We ran r²SCAN+rVV10 on La3Ge2Cl3 (No. 12) and found that its current spin polarization P (majority minus minority) is 0.0 %, its Fermi velocity (RMS average) is 3.69 10⁵ m/s, its minimum plasma frequency over all directions is 0.72 eV, its ρ × λ is 44.8 10⁻¹⁶ Ω m², its ρλ along the best axis is 30.8 10⁻¹⁶ Ω m² and its resistivity–mean free path product along the least favorable axis is 321.2 10⁻¹⁶ Ω m². We ran r²SCAN+rVV10 on In7CaN2 (No. 164) and found that its current spin polarization P (majority minus minority) is 0.0 %, its Fermi velocity (RMS average) is 7.44 10⁵ m/s, its minimum plasma frequency over all directions is 1.45 eV, its ρ × λ is 22.2 10⁻¹⁶ Ω m², its ρλ along the best axis is 15.6 10⁻¹⁶ Ω m² and its resistivity–mean free path product along the least favorable axis is 147.7 10⁻¹⁶ Ω m². When eta-Ni3Ti is calculated with r²SCAN, the current spin polarization P (majority minus minority) is 0.0 %, the minimum plasma frequency over all directions is 1.87 eV, the highest Drude plasma frequency along any direction is 2.21 eV, the ρ × λ is 48.0 10⁻¹⁶ Ω m², the ρλ along the best axis is 33.2 10⁻¹⁶ Ω m² and the resistivity–mean free path product along the least favorable axis is 61.9 10⁻¹⁶ Ω m². We ran r²SCAN on rock-salt SnSb (Fm-3m) and found that its current spin polarization P (majority minus minority) is 0.0 %. We ran r²SCAN on BaMgGa3 (I-4m2) and found that its current spin polarization P (majority minus minority) is 0.0 %, its minimum plasma frequency over all directions is 3.23 eV, its highest Drude plasma frequency along any direction is 4.41 eV, its ρ × λ is 20.4 10⁻¹⁶ Ω m², its ρλ along the best axis is 18.3 10⁻¹⁶ Ω m² and its resistivity–mean free path product along the least favorable axis is 26.3 10⁻¹⁶ Ω m². We ran r²SCAN on Sr5Ge3 (No. 140) and found that its current spin polarization P (majority minus minority) is 0.0 %, its minimum plasma frequency over all directions is 0.60 eV, its highest Drude plasma frequency along any direction is 1.32 eV, its ρ × λ is 102.0 10⁻¹⁶ Ω m², its ρλ along the best axis is 72.9 10⁻¹⁶ Ω m² and its resistivity–mean free path product along the least favorable axis is 504.6 10⁻¹⁶ Ω m². We ran r²SCAN on NiYAsO (No. 129) and found that its current spin polarization P (majority minus minority) is 0.0 %, its minimum plasma frequency over all directions is 0.56 eV, its highest Drude plasma frequency along any direction is 5.00 eV, its ρ × λ is 15.4 10⁻¹⁶ Ω m², its ρλ along the best axis is 10.3 10⁻¹⁶ Ω m² and its resistivity–mean free path product along the least favorable axis is 799.0 10⁻¹⁶ Ω m². When SnCoSc (No. 62) is calculated with r²SCAN, the current spin polarization P (majority minus minority) is 0.0 %, the minimum plasma frequency over all directions is 3.02 eV, the highest Drude plasma frequency along any direction is 4.69 eV, the ρ × λ is 13.8 10⁻¹⁶ Ω m², the ρλ along the best axis is 9.5 10⁻¹⁶ Ω m² and the resistivity–mean free path product along the least favorable axis is 25.4 10⁻¹⁶ Ω m². We ran r²SCAN+rVV10 on TaCo2Te2 (No. 62) and found that its current spin polarization P (majority minus minority) is 0.0 %, its Fermi velocity (RMS average) is 4.38 10⁵ m/s, its minimum plasma frequency over all directions is 0.35 eV, its ρ × λ is 23.9 10⁻¹⁶ Ω m², its ρλ along the best axis is 12.7 10⁻¹⁶ Ω m² and its highest Drude plasma frequency along any direction is 4.65 eV. When LaH (No. 166) is calculated with r²SCAN+rVV10, the current spin polarization P (majority minus minority) is -27 %, the Fermi velocity (RMS average) is 3.62 10⁵ m/s, the minimum plasma frequency over all directions is 3.00 eV, the ρ × λ is 19.3 10⁻¹⁶ Ω m², the ρλ along the best axis is 17.7 10⁻¹⁶ Ω m² and the resistivity–mean free path product along the least favorable axis is 20.3 10⁻¹⁶ Ω m². We ran r²SCAN on Ga4CoV6 (No. 123) and found that its current spin polarization P (majority minus minority) is 0.0 %. We ran r²SCAN on Ti3AsSe3 (No. 176) and found that its current spin polarization P (majority minus minority) is 2 %, its minimum plasma frequency over all directions is 1.17 eV, its highest Drude plasma frequency along any direction is 1.78 eV, its ρ × λ is 58.3 10⁻¹⁶ Ω m², its ρλ along the best axis is 35.7 10⁻¹⁶ Ω m² and its resistivity–mean free path product along the least favorable axis is 85.2 10⁻¹⁶ Ω m². When Ti5CuSb2 (I4/mcm) is calculated with r²SCAN+rVV10, the current spin polarization P (majority minus minority) is 0.0 %, the Fermi velocity (RMS average) is 2.11 10⁵ m/s, the minimum plasma frequency over all directions is 1.97 eV, the ρ × λ is 19.6 10⁻¹⁶ Ω m², the ρλ along the best axis is 12.9 10⁻¹⁶ Ω m² and the resistivity–mean free path product along the least favorable axis is 26.4 10⁻¹⁶ Ω m². When Ti4InN3 (No. 166) is calculated with r²SCAN, the current spin polarization P (majority minus minority) is 2 %, the minimum plasma frequency over all directions is 1.72 eV, the highest Drude plasma frequency along any direction is 2.29 eV, the ρ × λ is 25.2 10⁻¹⁶ Ω m², the ρλ along the best axis is 21.0 10⁻¹⁶ Ω m² and the resistivity–mean free path product along the least favorable axis is 42.0 10⁻¹⁶ Ω m². When Ti7C4O4 (No. 164) is calculated with r²SCAN+rVV10, the current spin polarization P (majority minus minority) is 0.0 %, the Fermi velocity (RMS average) is 3.32 10⁵ m/s, the minimum plasma frequency over all directions is 0.42 eV, the ρ × λ is 15.4 10⁻¹⁶ Ω m², the ρλ along the best axis is 10.4 10⁻¹⁶ Ω m² and the resistivity–mean free path product along the least favorable axis is 799.6 10⁻¹⁶ Ω m². When Tc2Zr3Ge3 (No. 63) is calculated with r²SCAN, the current spin polarization P (majority minus minority) is 0.0 %, the minimum plasma frequency over all directions is 1.71 eV, the highest Drude plasma frequency along any direction is 1.90 eV, the ρ × λ is 37.6 10⁻¹⁶ Ω m², the ρλ along the best axis is 34.3 10⁻¹⁶ Ω m² and the resistivity–mean free path product along the least favorable axis is 42.0 10⁻¹⁶ Ω m². When Bi2PdLa (No. 129) is calculated with r²SCAN+rVV10, the current spin polarization P (majority minus minority) is 0.0 %, the Fermi velocity (RMS average) is 4.76 10⁵ m/s, the minimum plasma frequency over all directions is 2.44 eV, the ρ × λ is 18.4 10⁻¹⁶ Ω m², the ρλ along the best axis is 14.4 10⁻¹⁶ Ω m² and the resistivity–mean free path product along the least favorable axis is 41.0 10⁻¹⁶ Ω m². We ran r²SCAN on RhSc6Te2 (No. 189) and found that its current spin polarization P (majority minus minority) is 17 %, its minimum plasma frequency over all directions is 1.46 eV, its highest Drude plasma frequency along any direction is 2.76 eV, its ρ × λ is 26.6 10⁻¹⁶ Ω m², its ρλ along the best axis is 14.5 10⁻¹⁶ Ω m² and its resistivity–mean free path product along the least favorable axis is 45.9 10⁻¹⁶ Ω m². When Ag2Sr2Te (No. 166) is calculated with r²SCAN+rVV10, the current spin polarization P (majority minus minority) is 0.0 %, the Fermi velocity (RMS average) is 6.63 10⁵ m/s, the minimum plasma frequency over all directions is 2.40 eV, the ρ × λ is 30.1 10⁻¹⁶ Ω m², the ρλ along the best axis is 23.9 10⁻¹⁶ Ω m² and the resistivity–mean free path product along the least favorable axis is 62.1 10⁻¹⁶ Ω m². When Ga2IrMg (No. 136) is calculated with GGA-PBE, the current spin polarization P (majority minus minority) is 0.0 %. We ran GGA-PBEsol on IrY4I5 (No. 12) and found that its current spin polarization P (majority minus minority) is 0.0 % and its ratio of the largest to the intermediate principal plasma frequency is 1.7. We ran r²SCAN+rVV10 on Pb2InRh3 (No. 194) and found that its current spin polarization P (majority minus minority) is 0.0 %, its Fermi velocity (RMS average) is 5.05 10⁵ m/s, its minimum plasma frequency over all directions is 1.99 eV, its ρ × λ is 18.1 10⁻¹⁶ Ω m², its ρλ along the best axis is 7.6 10⁻¹⁶ Ω m² and its resistivity–mean free path product along the least favorable axis is 57.7 10⁻¹⁶ Ω m². We ran r²SCAN+rVV10 on Zn2KAs2 (No. 164) and found that its current spin polarization P (majority minus minority) is 0.0 %, its Fermi velocity (RMS average) is 4.18 10⁵ m/s, its minimum plasma frequency over all directions is 1.10 eV, its ρ × λ is 23.8 10⁻¹⁶ Ω m², its ρλ along the best axis is 16.9 10⁻¹⁶ Ω m² and its resistivity–mean free path product along the least favorable axis is 131.5 10⁻¹⁶ Ω m². We ran r²SCAN+rVV10 on Sr7Tl6I2 (I4/mmm) and found that its current spin polarization P (majority minus minority) is 0.0 %, its Fermi velocity (RMS average) is 7.25 10⁵ m/s, its minimum plasma frequency over all directions is 0.68 eV, its ρ × λ is 23.5 10⁻¹⁶ Ω m², its ρλ along the best axis is 16.2 10⁻¹⁶ Ω m² and its resistivity–mean free path product along the least favorable axis is 249.6 10⁻¹⁶ Ω m². When PtPdLi2 (No. 139) is calculated with r²SCAN+rVV10, the current spin polarization P (majority minus minority) is 0.0 %, the Fermi velocity (RMS average) is 9.28 10⁵ m/s, the minimum plasma frequency over all directions is 3.06 eV, the ρ × λ is 10.8 10⁻¹⁶ Ω m², the ρλ along the best axis is 7.9 10⁻¹⁶ Ω m² and the resistivity–mean free path product along the least favorable axis is 41.7 10⁻¹⁶ Ω m². When 1H-AlCaSi (No. 187) is calculated with r²SCAN+rVV10, the current spin polarization P (majority minus minority) is 0.0 %, the Fermi velocity (RMS average) is 7.13 10⁵ m/s, the minimum plasma frequency over all directions is 3.54 eV, the ρ × λ is 18.9 10⁻¹⁶ Ω m², the ρλ along the best axis is 16.4 10⁻¹⁶ Ω m² and the resistivity–mean free path product along the least favorable axis is 27.1 10⁻¹⁶ Ω m². We ran r²SCAN+rVV10 on BiLi (No. 62) and found that its current spin polarization P (majority minus minority) is 0.0 %, its Fermi velocity (RMS average) is 8.54 10⁵ m/s, its minimum plasma frequency over all directions is 2.44 eV, its ρ × λ is 16.5 10⁻¹⁶ Ω m², its ρλ along the best axis is 7.3 10⁻¹⁶ Ω m² and its resistivity–mean free path product along the least favorable axis is 50.0 10⁻¹⁶ Ω m². When Ru2YbAs2 (No. 139) is calculated with r²SCAN, the current spin polarization P (majority minus minority) is 0.0 %. When silver subfluoride (Ag2F) (P-3m1) is calculated with r²SCAN+rVV10, the current spin polarization P (majority minus minority) is 0.0 %, the Fermi velocity (RMS average) is 10.87 10⁵ m/s, the minimum plasma frequency over all directions is 2.34 eV, the ρ × λ is 23.2 10⁻¹⁶ Ω m², the ρλ along the best axis is 16.8 10⁻¹⁶ Ω m² and the resistivity–mean free path product along the least favorable axis is 95.6 10⁻¹⁶ Ω m². When LaPdH4 (P-6) is calculated with r²SCAN+rVV10, the current spin polarization P (majority minus minority) is 0.0 %, the Fermi velocity (RMS average) is 8.61 10⁵ m/s, the minimum plasma frequency over all directions is 0.32 eV, the ρ × λ is 38.0 10⁻¹⁶ Ω m², the ρλ along the best axis is 12.8 10⁻¹⁶ Ω m² and the maximum plasma frequency is 5.75 eV. When Zr2AsTe2 (No. 166) is calculated with r²SCAN, the current spin polarization P (majority minus minority) is 0.0 %, the minimum plasma frequency over all directions is 2.02 eV, the highest Drude plasma frequency along any direction is 4.29 eV, the ρ × λ is 23.3 10⁻¹⁶ Ω m², the ρλ along the best axis is 17.3 10⁻¹⁶ Ω m² and the resistivity–mean free path product along the least favorable axis is 76.4 10⁻¹⁶ Ω m². When Ru2TaB2 (No. 144) is calculated with r²SCAN, the current spin polarization P (majority minus minority) is 0.0 %, the minimum plasma frequency over all directions is 1.76 eV, the highest Drude plasma frequency along any direction is 1.91 eV, the ρ × λ is 22.0 10⁻¹⁶ Ω m², the ρλ along the best axis is 21.9 10⁻¹⁶ Ω m² and the resistivity–mean free path product along the least favorable axis is 22.1 10⁻¹⁶ Ω m².